First-principles data

| crystal | case | functional | result |
|---|---|---|---|
| gas-phase protolysis Ni(CH2CHCH2)Cp + CH3CH(CH3)OH → Ni(CH3CH(CH3)O)Cp + CH3CHCH2 | - | ωB97X-D3(BJ) | Ni-O bond length in the first product (bond formed by the reaction) 1.75 Å; first-product Mayer bond order for the newly created Ni–O bond 0.98; Hirshfeld atomic charge of nickel in product 1 0.30 e; newly formed H–C bond distance in product 2 1.10 Å; Mayer bond index for the H-C bond formed in the second product 0.96 |
| transition state of the gas-phase ligand exchange Ni(acac)2 + SiH(CH3)3 → NiH(acac) + Si(CH3)3(OC(CH3)(CHC(CH3)(O))) | triplet path; acac: acetylacetonate | ωB97X-D3(BJ) | bond-breaking Ni···O distance 2.05 Å; Mayer bond index of the breaking Ni···O bond 0.60; bond-breaking Si···H distance 1.72 Å; Mayer bond index of the breaking Si···H bond 0.50; Ni···H separation in the nascent bond 1.64 Å; Mayer bond order (MBO) of the Ni–H bond being formed 0.49 |